HSE06 run on Ca2Al2O5 in Ima2, Zr substituting for Al (4-fold site), 1 in 8 finished: calculated maximum gap around the Fermi energy = 3.003 eV, calculated energy gap between occupied and unoccupied states = 1.393 eV, net magnetic moment of the simulation cell (spin only) = 1 Bohr magnetons, maximum site-projected spin moment = 0.380 Bohr magnetons